First-principles data

According to ωB97X-V, the transition state of the gas-phase reaction MoOCl4 + Si(OH)2(OSiH3)2 → Mo(OSi(OH)(OSiH3)2)(OH)Cl4 (singlet path; second reactant: a molecular model of a geminal silanol; surface modeled: silica) has a r_H–O (breaking bond) of 1.35 Å, a H-O Mayer bond order (breaking bond) of 0.27, an incipient Mo–O bond distance of 2.06 Å, a Mayer bond index for the forming Mo-O bond of 0.63, an incipient H–O bond distance of 1.12 Å and a Mayer bond index for the forming H-O bond of 0.61.
At the ωB97X-D3(BJ) level, the gas-phase reaction WCl5 + Si(OH)(NH2)3 → W(OSi(NH2)3)Cl4 + HCl (second reactant: a molecular model of a silanol on nitride; surface modeled: silicon nitride) shows a length of the first reactant's tungsten–chlorine bond undergoing reaction of 2.30 Å, a Mayer bond order of the reacting W-Cl bond in the first reactant of 1.10, a q_Hirshfeld(W) in the first reactant of 0.51 e, a length of the hydrogen–oxygen bond that reacts in the second reactant of 0.96 Å and a BO_Mayer(H–O) of the reacting bond in reactant 2 of 0.94.
According to optB86b-vdW, a 4-layer stack of BN in Ab Ca Ac Cb stacking (anion positions in capital letters, lowest atomic plane first) (remark: not checked against measurements) has a vdW gap d_vdW between layers 1 and 2 from the bottom (atomic plane to atomic plane) of 3.255 Å, a vdW gap d_vdW between layers 2 and 3 from the bottom (atomic plane to atomic plane) of 3.260 Å and a vdW gap d_vdW between layers 3 and 4 from the bottom (atomic plane to atomic plane) of 3.255 Å.
At the transition-state theory on ωB97M-V//r2SCAN+rVV10 level, the reaction O-[C3H9Si]* + TaCl5 → O-TaCl4* + [C3H9Si]Cl at a full inhibitor layer of (dimethylamino)trimethylsilane (bound by SiMe3(NMe2) + H* → SiC3H9* + C2H7N; 2.8 per nm²), less one molecule per cell, on non-crystalline SiO2 with 4.1 surface OH groups per square nanometer (10 Pa gas pressure, 1.45 nm² cell) (remark: not checked against measurements; one patch of a glass that a learned potential made; the slab has a lower form; with estimated vibrations) shows a log10[k(400 °C)/s⁻¹] for the adsorbed precursor state reacting of 0.6.
At the PBEsol on HSE06 geometries level, an O vacancy (charge +2; 3.0 Å into the amorphous SiO2 from the interface at the Si face (0001) of 4H-SiC; nearest its centre are Si at 1.8 Å, O at 2.0 Å and O at 2.1 Å) in a stack of nitrided SiO2 on the polar faces of 4H-SiC (remark: atoms' shifts narrowly missed their lab check; one small model of the interface) shows a defect-induced N 1s BE shift in the initial-state approximation (one atom, 2.5 Å from the defect center) of 1.76 eV, a defect-induced Si 2p BE shift in the initial-state approximation (one atom, 2.5 Å from the defect center) of 1.22 eV, a defect-induced N 1s BE shift in the initial-state approximation (one atom, 2.6 Å from the defect center) of 1.22 eV, a defect-induced O 1s BE shift in the initial-state approximation (one atom, 2.7 Å from the defect center) of 1.13 eV, a defect-induced Si 2p core-level binding energy shift (initial-state approximation, mean of 2 atoms at 2.8 Å from the defect centre) of 1.15 eV and a defect-induced N 1s BE shift in the initial-state approximation (one atom, 2.8 Å from the defect center) of 1.13 eV.
At the RPBE ΔSCF on r2SCAN+rVV10 geometries level, an N atom (bonded to N and O, and to Si of the surface) of intact adsorbed N2O on bare (010) surface of NiSi (space group Pnma, b < a and b < c) (surface coverage 0.89 nm⁻²) (remark: not checked against measurements; the thin slab distorts; the surface is metastable, as it has a lower form; at best metastable, as a reacted form is lower; a bond of the surface opens) shows a core-level N 1s binding-energy shift (relative to N bonded to N and O in gaseous N2O, after adding the adsorbate-free surface's work function) of -8.10 eV.
At the PBEsol ΔSCF on r2SCAN+rVV10 geometries level, a C atom (bonded to 3 H and O) of intact adsorbed SiMe3(OMe) on bare (110) face of NiAl (surface coverage 1.08 nm⁻²) (remark: not checked against measurements; the hole is probably overscreened in this small cell) shows a core-level C 1s binding-energy shift (relative to C bonded to 3 H and O in gaseous SiMe3(OMe), after adding the adsorbate-free surface's work function) of -0.87 eV.
At the transition-state theory with Eckart tunneling on ωB97M-V//ωB97X-D3(BJ) level, the vapor-phase abstraction reaction between CuCl and SiH3 that yields a free Cu atom and SiH3Cl (remark: not checked against measurements; in ωB97M-V at 300 °C it's limited by collisions, so only an upper bound; overstated, as the saddle lies below the reactants) shows a log10 k at 100 °C (high-pressure limit, k in cm³ molecule⁻¹ s⁻¹) of -9.3, a log10 k at 200 °C (high-pressure limit, k in cm³ molecule⁻¹ s⁻¹) of -9.3, a log10 k at 300 °C (high-pressure limit, k in cm³ molecule⁻¹ s⁻¹) of -9.3 and a log10 k at 400 °C (high-pressure limit, k in cm³ molecule⁻¹ s⁻¹) of -9.2.
According to r2SCAN+rVV10, Y-doped, O-deficient anatase TiO2 (2 Y_Ti + 1 V_O in 8 f.u.) (most favorable arrangement found, P1 symmetry, no external stress) (remark: not checked against measurements; the anatase cell is probably only metastable; the anatase cell is partly reconstructed) has an ECN of Y of 6.4, a maximum yttrium offset with respect to its site in the ideal structure of 1.03 Å and a maximum oxygen offset with respect to its site in the ideal structure of 1.55 Å.
At the rev-vdW-DF2//r2SCAN+rVV10 level, the reaction Si3H8(g) → Si2H5* + SiH3* (dissociative adsorption) at the two atoms of one dimer (bare Ge and bare Ge) on Ge(001)-(2×1) with all other surface sites capped by Cl (surface supercell of 2.56 nm²) (remark: r2SCAN+rVV10 missed its lab check on barriers; one fragment hasn't reached its own site) shows an Ea from the adsorbed state of 0.34 eV, a ΔE‡ measured from the infinitely separated reactants of -0.47 eV and an energetic span of the reaction path (largest rise from any state to a later one) of 0.34 eV.
According to transition-state theory on rev-vdW-DF2//r2SCAN+rVV10, the reaction Ru(tmm)(CO)3 → Ru(tmm)(CO)2* + CO (Ru(tmm)(CO)3 = tricarbonyl(trimethylenemethane)ruthenium) at a full inhibitor layer of acetylacetone (enol) (bound by Hacac + OH* → C5H7O2* + H2O; 2.8 per nm²), less one molecule per cell, on wurtzite CoO(0001) with 5.7 bridging OH per nm² (a model of cobalt's native oxide) (1.40 nm² cell, gas at 10 Pa) (remark: not checked against measurements; from a constrained structure, not a true saddle; this method nearly closes the oxide's gap; with estimated vibrations) has a log10[k(250 °C)/s⁻¹] for the adsorbed precursor state reacting of -3.2.
At the CCSD(T)//ωB97X-D3(BJ) level, the gas-phase silylation MoO2Br2 + SiHCl3 → MoO2(SiCl3)Br + HBr (remark: not checked against measurements; a species has a lower, rearranged form) shows a reaction enthalpy ΔHr (298 K) of 122.3 kJ/mol.
At the HSE06 level, the point defect P_{O} in Dy2O3 [Ia-3] (using elemental reference phases for the atomic chemical potentials) (remark: an unsure finite-size correction; the guest's 4f shell is frozen; not checked against measurements) shows a defect formation energy at the valence band maximum (q = +5) of -5.86 eV.
According to PBEsol, LaMg2Cu9 [P63/mmc] (r2SCAN-optimized geometry) has a mean Fermi velocity vF of 4.65 ×10⁵ m/s.
At the r2SCAN+rVV10 level, a 3-atom Cu cluster on monolayer MoTe2 (unreacted with the surface) (remark: this method missed its lab check) shows an energy of the heaped or upright form less the flat-lying form of -0.23 eV.
At the PBEsol level, Ga solute substituting for Al at the edge dislocation with Burgers vector 1/2⟨110⟩ in Al [Fm-3m] (Burgers vector b = 1/2⟨110⟩, ξ = ⟨112⟩, glide on (111), linear defect density of 1 per 9.8 Å) shows a shortest interatomic distance to Ga at the core of 2.73 Å, a Löwdin Q(Ga), core site of -0.22 e, a separation between the most favourable binding site and the centre of the dislocation core of 1.7 Å and an excess Voronoi cell volume at its preferred segregation site in the solute-free core of 7.5 %.